HSE03 run on Mg2ScPd2 in C2/m finished: V/N = 17.8 Å^3/atom
MACE-MPA-0 (machine-learned potential) run on CuPt2Si in C2/m (remark: doubtful: it relaxed to a cell whose proportions differ from the given one's by over 8%) finished: V/N = 14.0 Å^3/atom
DFT (PBEsol) run on HfMoCN in P31m, trigonal finished: V/N = 11.7 Å^3/atom
DFT (PBEsol) run on YCuAu4 in R3m finished: V/N = 17.7 Å^3/atom
hybrid DFT (HSE06) run on La2Ni2Al in Immm, orthorhombic finished: V/N = 20.9 Å^3/atom
DFT (r2SCAN) run on ordered NiGa0.5Al0.5 in Fm-3m, cubic finished: V/N = 11.8 Å^3/atom
PET-MAD-S 1.6 (machine-learned potential) run on Sc3As2S in Immm, orthorhombic, at 15 GPa finished: V/N = 17.1 Å^3/atom
hybrid DFT (HSE06) run on ordered Mo0.5W0.5Au4 in Cmmm, orthorhombic finished: V/N = 17.0 Å^3/atom